RbMgP (space group P4/nmm), T = 300 K / r2SCAN+rVV10 / median group velocity of heat-carrying phonons along the direction of lowest thermal conductivity 1.5 km/s / median lifetime of the phonons responsible for heat conduction along the hardest heat-flow direction 27 ps
BiSbTe (space group Pnma), at 600 K / r2SCAN+rVV10 / median speed of the phonons responsible for heat conduction along the easiest heat-flow direction 0.96 km/s / median lifetime of heat-carrying phonons along the direction of highest thermal conductivity 4.5 ps
SrB2O4 (space group P21/c), T = 300 K / DFT-r2SCAN / median speed of the phonons responsible for heat conduction along the easiest heat-flow direction 2.8 km/s / median lifetime of heat-carrying phonons along the direction of highest thermal conductivity 12 ps
MnRh2Te2Se2 (space group C2/m), at 600 K / DFT-r2SCAN / median group velocity of heat-carrying phonons along the direction of lowest thermal conductivity 1.0 km/s / median lifetime of the phonons responsible for heat conduction along the hardest heat-flow direction 4.4 ps